- Zn3Si5N8 (P1): r2SCAN meta-GGA incompressibility 172 GPa
- KLa₃Te₄ (P6₃/mmc): r2SCAN+rVV10 E_f -1.78 eV per atom
- RaCO₃(110) (P2₁/m): r2SCAN+rVV10 surface formation energy 0.44 J m⁻²
- layered hexagonal MgMoN₂, Hᵢ: r2SCAN, against HSE06's band edges position of the defect's donor level below E_CBM 0.18 eV, depth of the defect's deepest level from the nearer band edge 0.18 eV, E_f(H_i⁺, EF = E_VBM) 2.60 eV
- Na₃TlCl₄ (Pm-3m): r2SCAN+rVV10 modulus of rigidity 12 GPa, tensile modulus 31 GPa
- AgCuMgSiS₄(110) (I-4), slab: large: the study of adsorption in HSE06 (starting from r2SCAN's structures) HSE06 adsorption energy of CO -0.63 eV
- Cs₂K₂Sr₂Ti₃Ta₂O₁₄F₂ (Fmm2): r2SCAN+rVV10 density 5.79 g cm⁻³, E_coh 6.18 eV per atom
- Zr₂CdO(10-10) (P6₃/mmc): r2SCAN meta-GGA vacuum work function 3.80 eV